First-principles data

* NiAgSO4F in P-1, neutral oxygen vacancy (site 2 of 4), 32-atom simulation cell: r2SCAN+rVV10 calculated widest gap near the Fermi level 1.869 eV, calculated gap between filled and empty levels 1.869 eV
* ScSbTe3 in Pnma, Y substituting for Sc, 12.5% Y: TASK calculated widest gap near the Fermi level 1.209 eV, calculated gap between filled and empty levels 1.209 eV
* Ga2S2Te in I4_1md, arsenic on the tellurium site, 1/6 substitution: HSEsol (remark: doubtful) calculated widest gap near the Fermi level 1.423 eV
* VMg3O4 in Cmmm: HISS calculated widest gap near the Fermi level 4.589 eV, calculated gap between filled and empty levels 4.589 eV, largest spin moment on one atom 2.404 μB
* BiNa2SbTe4 in P2/m, neutral bismuth vacancy, 32-atom simulation cell: DFT (LDA) calculated widest gap near the Fermi level 0.834 eV, calculated gap between filled and empty levels 0.000 eV
* InMg2SbN4 in Pmn2_1, gallium on the magnesium site, 1/16 substitution: hybrid DFT (HSE06) calculated widest gap near the Fermi level 2.101 eV, calculated gap between filled and empty levels 0.000 eV
* Ga2Na2GeSe6 in Fdd2, aluminum on the germanium site, 1/4 substitution: hybrid DFT (HSE06) calculated widest gap near the Fermi level 2.490 eV, calculated gap between filled and empty levels 0.000 eV, net spin moment of the cell 1 μB, largest spin moment on one atom 0.186 μB
* Cs2PdHgCl6 in I4/mmm, K substituting for Cs, 1 in 6: hybrid DFT (HSE06) calculated widest gap near the Fermi level 2.369 eV, calculated gap between filled and empty levels 2.369 eV